Simulation summary

We ran ωB97X-D3(BJ) on gaseous MnCp(CO)(NH3)⁺ (sextet, cation of: ammine(carbonyl)(cyclopentadienyl)manganese) (remark: a ground state's spin is unsure) and found that its Hirshfeld spin population of the CO ligand is 0.08 and its Hirshfeld spin on the ammonia ligand is 0.07.